DFT results

cyclo[CCH2CH2CHCCHCH2CH]* on Ir(111) | rev-vdW-DF2 | nearest surface Ir distance from adsorbate C: 2.04 Å | longest C–C bond in the adsorbed species: 1.54 Å